r2SCANh gives Cs3Na6SbAs2O12 (I222) (+4.5% [010]/[001] shear strain) a computed smallest direct gap of 4.365 eV.